Simulation summary

At the PBEsol level, the (11-20) surface of MnZnO2 (P-6m2) (7.1 Å film) (remark: not the ground state) shows a work function of 3.45 eV.

At the r2SCAN level, O-site N (N_O) (site 2 of 3) in MoO₃-II (P2₁/m, monoclinic) (1/24 substitution) shows a net spin moment of the cell of 1 μB and a largest spin moment on one atom of 0.621 μB.